First-principles data

nitrogen-on-oxygen substitutional defect in amorphous indium-gallium-zinc oxide (In:Ga:Zn molar ratio of 5:1:6), site mean, E_F set to the CBM, μ values = ½E(N2) and ½E(O2) by HISS (remark: a learned potential made the glass; not checked against measurements, and a related check on crystals missed; a single hole may be bound too weakly) -> energy of formation for charge state 0 4.78 eV
CaPd2P2 (I4/mmm) by r2SCAN (remark: not checked against measurements) -> S_F, summed over both spins 23.1 Å⁻², ⟨v_F⟩ 7.00 ×10⁵ m/s, electronic density of states at the Fermi energy, N(E_F) 0.347 states/(eV atom)
a-InGaZnO (In:Ga:Zn = 10:1:1), O atom (neighbours In at 2.13 Å (which has 6 O), In at 2.16 Å (5 O), In at 2.16 Å (6 O), In at 2.23 Å (5 O); 2.61 Å from the defect) at interstitial H (charge -1; as H on metal; nearest metals In at 1.8 Å, In at 2.1 Å, In at 2.8 Å, In at 2.8 Å and In at 2.8 Å) by HSE06 ΔSCF on r2SCAN geometries (remark: not checked against measurements; a learned potential made the glass; usually not the lowest form at this charge; without the cell's charged background, about 0.2 eV higher per unit of positive charge) -> ΔE_B(O 1s) with respect to the pristine-film O average 0.09 eV
M-phase (P21/c) ZrO2 (011) film with 12 layers of metal ions and vacuum on both sides, adsorbate-free by r2SCAN+rVV10 (remark: not checked against measurements) -> surface excess stress parallel to the cell edge of length 5.13 Å (positive values indicate tension) -1.31 N/m, surface stress σ_s perpendicular to the 5.13 Å cell vector (negative if compressive) 2.11 N/m, unsigned shear surface stress along the cell's 5.13 Å side 0.25 N/m
α-quartz SiO2(0001) with 9.7 geminal silanols per nm², etch step (*O)2SiF2 + CHF3(g) → (*O)SiF3 + *OCHF2 (CHF3 breaking the Si-O back bond), 1.44 nm² cell by transition-state theory on rev-vdW-DF2//r2SCAN+rVV10 (remark: r2SCAN+rVV10 missed its lab check on barriers) -> log₁₀ of the barrier-crossing rate (s⁻¹ per free site) from the gas phase at 25 °C and 1 Torr -43.4, log₁₀ of the barrier-crossing rate (s⁻¹ per free site) from the gas phase at 250 °C and 1 Torr -24.7, log₁₀ of the barrier-crossing rate (s⁻¹ per free site) from the gas phase at 600 °C and 1 Torr -14.5, log10 k (k in s⁻¹, reaction from the adsorbed state, 25 °C) -37.3, log10 k (k in s⁻¹, reaction from the adsorbed state, 250 °C) -17.0, log10 k (k in s⁻¹, reaction from the adsorbed state, 600 °C) -6.1
Σ11 (113)[1-10] symmetric tilt grain boundary in diamond-cubic C by PBEsol (remark: not checked against measurements) -> interfacial energy of the grain boundary 2.318 J m-2
hydrolysis of the Ga–As bond in the GaAs cluster model Ga(OH)2(H2O)-AsH2 by H2O in aqueous solution, hydrolysis in pure water, 6 additional explicit water molecules by LC-ωPBE-D3(BJ)/SMD//B3LYP-D4 (remark: this method missed its lab check; the metal has fewer neighbors than in many solids, so may react far more easily than its film; the metal may hold too few waters; ωB97M-V's barriers on metals are below measured ones) -> Δ‡G at 25 °C (greatest increase from the reactants or any preceding local minimum) 60.4 kJ/mol, common logarithm of the transition-state theory (TST) rate per bond per second in pure water at 25 °C 2.2
interstitial O in amorphous In-Ga-Zn oxide (In:Ga:Zn = 2:1:3), at a site where it rests at charge 0 as a peroxide ion, with O bonded to Zn at 1.95 Å, Zn at 2.13 Å, In at 2.24 Å, and O bonded to Zn at 2.02 Å, Ga at 2.16 Å, Zn at 2.47 Å, Fermi level at the conduction band minimum, against ½O2 by DD-PBE0 (remark: a learned potential made the glass; not checked against measurements, and a related check on crystals missed; a single hole may be bound too weakly; one site in one model; a lower form of another sort isn't counted) -> energy of formation for charge state -1 0.57 eV
the reaction H2* + Cl* → HCl* + H* on Rh(111) precovered with 7.0 Cl per nm², 1.01 nm² cell by harmonic transition-state theory on rev-vdW-DF2 (remark: this method missed its lab check on clean surfaces' barriers) -> log₁₀(k_1/s⁻¹), forward step, per site with θ = 1 for each adsorbed reactant, T = 200 °C 2.6, log₁₀(k_1/s⁻¹), forward step, per site with θ = 1 for each adsorbed reactant, T = 300 °C 4.0, log₁₀(k_1/s⁻¹), forward step, per site with θ = 1 for each adsorbed reactant, T = 400 °C 4.9, log10 of the reverse reaction rate per site in s⁻¹ at unit coverages and 300 °C 4.7
manganese at the coincidence-lattice interface between Cu(111) and the C-terminated (-1-1-1) face of cubic 3C-SiC, most open Cu site substituted (one solute per 0.72 nm²), 13:9 commensurate cells, misorientation 13.9°, SiC strains -1.4% and -1.4% by r2SCAN (remark: not checked against measurements; an idealized interface, with no sites tried inside the SiC) -> ΔE_seg (bulk Cu substitutional reference, negative = exothermic segregation) -0.03 eV
O segregated at the Σ5 (210)[001] symmetric tilt grain boundary in fcc Cu, 1 solute atom per 0.86 nm² by r2SCAN (remark: only its sign was checked against measurements) -> Rice-Wang strengthening energy per solute atom (positive = strengthening, negative = embrittling), solute left at its as-cleaved site -0.95 eV, segregation-induced change in ideal work of fracture per unit area, solute staying at its as-cleaved site -0.18 J m-2
hydroxylated m-HfO2(-111) with 2.3 terminal and 2.3 bridging OH plus 2.3 H2O per nm², etch step *Hf + *OH + HCl(g) + H2O(g) → *Hf-Cl + H2O(g) + H2O(g) (HCl turning OH into H2O, with H2O as the proton's relay), lateral cell area of 1.31 nm² by RPBE//r2SCAN+rVV10 (remark: not checked against measurements; no saddle was found; the barrier from the intact adsorbed state is unknown) -> effective barrier including desorption, defined as the largest rise from any state to a later state 0.48 eV
Hf(NEtMe)4 adsorbed on bare β-Ga2O3(010), molecular adsorbate, areal density 0.49 nm⁻² by RPBE-D3//r2SCAN+rVV10 (remark: not checked against measurements; partly dissociated, with a bond stretched by over 18%; the surface is metastable, as it has a lower form; a bond of the surface opens) -> adsorbate binding energy E_b (more negative = stronger binding) -4.03 eV
bare RuAl(110), C atom (bonded to 2 H and 2 C; C-C 1.48 to 1.52 Å) of intact adsorbed Ru(EtCp)2, coverage 1.00 per nm² by PBEsol ΔSCF on r2SCAN+rVV10 geometries (remark: its lab check passed, but had no case like this; partly dissociated, with a bond stretched by over 18%; at best metastable, as a reacted form is lower) -> binding energy E_b of the carbon 1s level with respect to the Fermi energy after calibration to one experimental line 285.14 eV
Si–Si bond-breaking reaction of F⁻ with Si(GeH3)(SiH3)(OH)-SiH3, a cluster model for SiGe, in water, 3 added explicit waters, c(etchant) = 1 mol/L, along the associative path by PBE0-D3(BJ)/SMD//B3LYP-D4 (remark: this method missed its lab check) -> Δ‡G at 25 °C (greatest increase from the reactants or any preceding local minimum) 73.5 kJ/mol, log₁₀(k_TST/s⁻¹) per bond (25 °C, [etchant] = 1 M) -0.1
one adsorbed Ru atom on an Ta(100) substrate by r2SCAN+rVV10 -> adatom–Ta bond length (shortest) at the most stable site 2.57 Å, vertical distance above the outermost atom of the clean surface, at the minimum-energy site 1.43 Å, Bader charge at the lowest-energy site -1.20 e, abs(m_s) of the adatom from Hirshfeld partitioning, lowest-energy adsorption site 0.00 μ_B
(N2)_i in a-InGaZnO4 (270 K/ps quench), site: beside a void, form at q = 0: N2 molecule, metal bonds: none on either N, E_C − E_F = 0 eV, reference: N2(g) by HISS (remark: a learned potential made the glass; not checked against measurements; without dispersion; one site in one model) -> energy of formation for charge state 0 1.06 eV
layered hexagonal GaN alloyed with Ca and Zr (4.17% and 4.17% of the cation sublattice, respectively), flat layers imposed, fully relaxed, single Ga44Ca2Zr2N48 SQS by r2SCAN+rVV10 -> Q_Bader(Ga), mean 1.69 e, Q_Bader(Ca), mean 1.42 e, Q_Bader(Zr), mean 2.34 e, Q_Bader(N), mean -1.71 e
MoP (P-6m2), free-standing 1.43 nm thick (0001) film, 9 atomic layers, both faces Mo-terminated, 300 K, current along [1-100] by r2SCAN (remark: not checked against measurements) -> ballistic conductance per unit width for a Fermi level shift of -0.2 eV 13.2 G₀/nm, ballistic conductance per unit width for a Fermi level shift of -0.1 eV 11.2 G₀/nm, ballistic conductance per unit width for a Fermi level shift of +0.1 eV 9.24 G₀/nm, ballistic conductance per unit width for a Fermi level shift of +0.2 eV 10.3 G₀/nm
Cl substituting for Si at the coincidence interface of tetragonal WSi2(110) with Ti-terminated TiN(111), one solute atom per 0.71 nm², matched at 4:9 surface cells, rotated by 0.2°, TiN strained by 1.2% and 0.4% by r2SCAN (remark: not checked against measurements; an idealized interface, with no sites tried inside the TiN) -> minimum segregation energy over all sites, relative to a substitutional site in bulk WSi2 (negative if bound) -1.77 eV
amorphous In-Zn mixed oxide with a molar In-to-Zn ratio of 1:1, Zn atom (bonded to 4 O; 2.90 Å from the defect) at an O vacancy (charge +2; the missing O was bonded to 3 In; nearest metals In at 1.9 Å, In at 2.1 Å, In at 2.6 Å, Zn at 2.9 Å and Zn at 3.3 Å) by r2SCAN (remark: such values missed their lab check; a learned potential made the glass) -> ⁶⁷Zn NMR quadrupolar coupling parameter C_Q 22.0 MHz, EFG asymmetry parameter η 0.47
aqueous oxidation of the Si-Si bond of SiH2(OH)-SiH2CH3 (a cluster model of carbon-doped silicon) by H2O2, stepwise oxidation mechanism, 3 additional explicit waters, etchant concentration 1 mol/L by B3LYP-D4/C-PCM (remark: this method missed its lab check) -> free energy rise between the two structures that determine the ωB97M-V barrier (25 °C) 100.9 kJ/mol
individual fluorine atom on otherwise adsorbate-free silicon (100) with rows of buckled dimers forming a p(2×2) structure by transition-state theory on HSE06//r2SCAN+rVV10 (remark: the same calculation in r2SCAN+rVV10 missed its lab check on barriers; may depend on the cell and k-mesh; the prefactor is assumed, and may be tenfold off) -> hopping rate per path in the easiest direction at 25 °C 4.3e-22 s⁻¹, hopping rate per path in the easiest direction at 100 °C 3.9e-15 s⁻¹, hopping rate per path in the easiest direction at 250 °C 3.7e-07 s⁻¹, hopping rate per path in the easiest direction at 400 °C 0.010 s⁻¹
Ruddlesden-Popper Ca2ZrO4, (001) film at -2% biaxial strain, space group Pbca, the ideal Ruddlesden-Popper cell's axes a ≤ b by r2SCAN+rVV10 (remark: this method missed its lab check; r2SCAN+rVV10 missed a lab check of how strain shifts anatase's soft mode) -> ω_soft (E ∥ a) 90 cm^-1, polar soft-mode frequency ω_SM along b 90 cm^-1, frequency of the soft mode polarized along c 208 cm^-1, a-axis soft-mode contribution normalized to the a-axis ionic dielectric constant 0.20, proportion of the ionic dielectric response along b arising from the soft phonon 0.20, Δε_soft/ε_ion along c 0.37
a-In-Ga-Zn-O (In:Ga:Zn = 1:2:1) containing an F_i defect, site occupied as fluoride at defect charge -1, F bound 2.01 Å from Ga and 2.40 Å from In, electron chemical potential at the CBM, ½F2 reference state by HISS (remark: a learned potential made the glass; not checked against measurements; one site in one model) -> energy of formation for charge state -1 -3.71 eV
silicon–zirconium neutral-atom pair in isolation, different orbitals for different spins, lowest state found by scalar-relativistic r2SCAN -> net number of unpaired electrons at 1.1 Å 2, net number of unpaired electrons at 1.2 Å 2, net number of unpaired electrons at 1.3 Å 2, net number of unpaired electrons at 1.4 Å 2, net number of unpaired electrons at 1.5 Å 2, net number of unpaired electrons at 1.6 Å 2
the reaction CH3I* → CH3* + I* on Si-terminated NbSi2(10-12) by RPBE//rev-vdW-DF2 (remark: not checked against measurements) -> ΔE_r (each adsorbed species calculated separately) -1.54 eV
a-InGaZnO (In:Ga:Zn = 1:1:2), O atom (neighbours Ga at 1.93 Å (which has 3 O), Zn at 2.03 Å (4 O), In at 2.19 Å (5 O), In at 2.33 Å (7 O); 2.81 Å from the defect) at an O vacancy (charge +1; the missing O was bonded to 1 In, 1 Ga and 1 Zn; nearest metals Ga at 1.6 Å, In at 2.0 Å, Zn at 2.4 Å, Zn at 3.2 Å and Zn at 3.3 Å) by HSE06 on r2SCAN geometries (remark: a learned potential made the glass; this form is never the stable one in HSE06) -> site-projected s spin magnetisation (PAW sphere) 0.006 electrons, p-orbital spin population in the atom's PAW sphere 0.049 electrons
h-BN (P63/mmc), Fe on B's site by r2SCAN+rVV10 -> r_min(Fe–N), charge state q = 0 1.83 Å, off-center distance of the Fe dopant, charge state 0 1.08 Å, r_min(Fe–N), charge state q = -1 1.87 Å, off-center distance of the Fe dopant, charge state -1 1.27 Å, r_min(Fe–N), charge state q = -2 1.92 Å, off-center distance of the Fe dopant, charge state -2 1.46 Å
asymmetric Σ11 CSL [1-10] tilt boundary joining the (995) and (-3 -3 13) planes of two fcc aluminum grains by RPBE (remark: not checked against measurements; a lower structure may exist) -> separation work 1.38 J m-2
amorphous Si3N4 with 4.3 NH2 and 4.3 NH per nm², reaction N-H* + Ru(EtCp)2 → N-Ru(EtCp)* + EtCpH (Ru(EtCp)2 = bis(ethylcyclopentadienyl)ruthenium) at a full inhibitor layer of 1,2,4-triazole (bound by triazole + NH2* → C2H2N3* + NH3; 3.4 per nm²), less one molecule per cell,, 1.16 nm² cell, gas at 10 Pa by transition-state theory on HSE06-D3(BJ)//r2SCAN+rVV10 (remark: not checked against measurements; its edge-sharing tetrahedra may be unusually reactive; one patch of a glass that a learned potential made; the slab has a lower form; with estimated vibrations) -> log₁₀ of the net reaction rate per surface site (s⁻¹) at 150 °C, side reactions ignored -27.3, log₁₀ of the net reaction rate per surface site (s⁻¹) at 250 °C, side reactions ignored -22.4, log₁₀ of the net reaction rate per surface site (s⁻¹) at 350 °C, side reactions ignored -19.0
gaseous GaCl3(NHMe2)⁻, doublet, anion of: trichloro(dimethylamine)gallium by ωB97X-D3(BJ) -> maximum Cl-Ga-N angle 93 degrees